DFT results

With transition-state theory on optB88-vdW//r²SCAN+rVV10, we obtain for the reaction [C2H5O]* + MoO2Cl2 → Cl* + [C2H5O]MoO2Cl at a full inhibitor layer of ethanol (bound by EtOH + OH* → C2H5O* + H2O; 3.4 per nm²) on amorphous MoO3 with 4.1 OH per nm² (a model of molybdenum's native oxide) (1.46 nm² cell, gas at 10 Pa) (remark: not checked against measurements; a structure isn't fully relaxed; from a constrained structure, not a true saddle; one patch of a glass that a learned potential made; with estimated vibrations) a log10 of the site-normalised net rate (s⁻¹) at 250 °C, parallel reactions not considered of 2.9, a log10 of the site-normalised net rate (s⁻¹) at 400 °C, parallel reactions not considered of 2.1 and a log10 of the site-normalised net rate (s⁻¹) at 550 °C, parallel reactions not considered of 1.6.
With transition-state theory on optB88-vdW//r²SCAN+rVV10, we obtain for the reaction MoCl5 → MoCl4* + Cl* at a full inhibitor layer of acetylacetone (enol) (bound by Hacac + OH* → C5H7O2* + H2O; 3.3 per nm²), less one molecule per cell, on amorphous HfO2 with 6.7 OH per nm² (1.19 nm² cell, gas at 10 Pa) (remark: not checked against measurements; from a constrained structure, not a true saddle; one patch of a glass that a learned potential made; other bonds change too; the inhibitors move aside, over an unknown barrier; the product can fall back, so it assumes a further step that takes 1 s; the top may be a constrained point on the way into the layer; with estimated vibrations) a log10 of the site-normalised net rate (s⁻¹) at 250 °C, parallel reactions not considered of 2.2.
With transition-state theory on r²SCAN+rVV10, we obtain for the reaction Rh(acac)3 → Rh(acac)2* + acac* (Rh(acac)3 = tris(acetylacetonato)rhodium) at a full inhibitor layer of aniline (bound by aniline → C6H6N* + ½ H2; 1.9 per nm²) on Ru(0001) (clean surface) (1.57 nm² supercell, gas pressure 10 Pa) (remark: not checked against measurements; with estimated vibrations) a log10 of the site-normalised net rate (s⁻¹) at 150 °C, parallel reactions not considered of -18.1, a log10 of the site-normalised net rate (s⁻¹) at 250 °C, parallel reactions not considered of -15.8 and a log10 of the site-normalised net rate (s⁻¹) at 350 °C, parallel reactions not considered of -14.4.
With transition-state theory on r²SCAN+rVV10, we obtain for the reaction C8H11O2Si* + H* → C6H6 + C2H6O2Si* at a full inhibitor layer of trimethoxy(phenyl)silane (bound by SiPh(OMe)3 + H* → SiC8H11O2* + CH4O; 1.8 per nm²) on amorphous Al2O3 with 7.2 OH per nm² (1.11 nm² cell) (remark: this method missed its lab check on layers' densities and losses; one patch of a glass that a learned potential made; the slab has a lower form; with estimated vibrations) a log10 of the site-normalised net rate (s⁻¹) at 150 °C, parallel reactions not considered of -4.6, a log10 of the site-normalised net rate (s⁻¹) at 250 °C, parallel reactions not considered of -1.3, a log10 of the site-normalised net rate (s⁻¹) at 350 °C, parallel reactions not considered of 0.9 and a log10 of the site-normalised net rate (s⁻¹) at 450 °C, parallel reactions not considered of 2.6.
With transition-state theory on optB88-vdW//r²SCAN+rVV10, we obtain for the reaction AlCl3 → AlCl* + Cl* + Cl* at a full inhibitor layer of aniline (bound by aniline → C6H6N* + ½ H2; 2.6 per nm²), less one molecule per cell, on Mo(110) (clean surface) (1.54 nm² supercell, gas pressure 10 Pa) (remark: not checked against measurements; the product can fall back, so it assumes a further step that takes 1 s; with estimated vibrations) a log10 of the site-normalised net rate (s⁻¹) at 150 °C, parallel reactions not considered of -2.8, a log10 of the site-normalised net rate (s⁻¹) at 250 °C, parallel reactions not considered of -2.3 and a log10 of the site-normalised net rate (s⁻¹) at 350 °C, parallel reactions not considered of -1.9.
Calculations on the reaction C2H5S* + H2 → C2H6S + H* at a full inhibitor layer of diethyl sulfide (bound by Et2S → C2H5S* + C2H5*; 2.2 per nm²) on bare TiN(100) slab (1.78 nm² supercell, gas pressure 10 Pa) with transition-state theory on rev-vdW-DF2//r²SCAN+rVV10 (remark: r2SCAN+rVV10 missed its lab check on layers' densities and losses) yield a log10 of the site-normalised net rate (s⁻¹) at 150 °C, parallel reactions not considered of -11.4, a log10 of the site-normalised net rate (s⁻¹) at 250 °C, parallel reactions not considered of -7.9, a log10 of the site-normalised net rate (s⁻¹) at 350 °C, parallel reactions not considered of -5.5 and a log10 of the site-normalised net rate (s⁻¹) at 450 °C, parallel reactions not considered of -3.8.
Calculations on the reaction O-H* + Ru(EtCp)2 → O-Ru(EtCp)* + EtCpH (Ru(EtCp)2 = bis(ethylcyclopentadienyl)ruthenium) on OH/H2O-terminated GaN(0001), with OH on 3/4 and H2O on 1/4 of the topmost Ga atoms (1.05 nm² supercell, gas pressure 10 Pa) with transition-state theory on rev-vdW-DF2//r²SCAN+rVV10 (remark: this method missed its lab check on sticking probabilities; a lower path may exist; the polar slab has an unscreened field; the slab has a lower form) yield a log10 of the site-normalised net rate (s⁻¹) at 150 °C, parallel reactions not considered of -23.4, a log10 of the site-normalised net rate (s⁻¹) at 250 °C, parallel reactions not considered of -19.2, a log10 of the site-normalised net rate (s⁻¹) at 350 °C, parallel reactions not considered of -16.4 and a log10 of the site-normalised net rate (s⁻¹) at 450 °C, parallel reactions not considered of -14.3.
With transition-state theory on optB88-vdW//r²SCAN+rVV10, we obtain for the reaction Ru(EtCp)2 → RuC14H17* + H* (Ru(EtCp)2 = bis(ethylcyclopentadienyl)ruthenium) at a full inhibitor layer of (dimethylamino)trimethylsilane (bound by SiMe3(NMe2) → SiC3H9* + C2H6N*; 0.7 per nm²) on dried amorphous SiO2 surface exposing strained Si sites (free OH density 1.4 nm⁻²) (1.45 nm² supercell, gas pressure 10 Pa) (remark: not checked against measurements; an unconfirmed saddle; one patch of a glass that a learned potential made; the product can fall back, so it assumes a further step that takes 1 s; the slab has a lower form; with estimated vibrations) a log10 of the site-normalised net rate (s⁻¹) at 150 °C, parallel reactions not considered of -14.7, a log10 of the site-normalised net rate (s⁻¹) at 250 °C, parallel reactions not considered of -14.1 and a log10 of the site-normalised net rate (s⁻¹) at 350 °C, parallel reactions not considered of -14.4.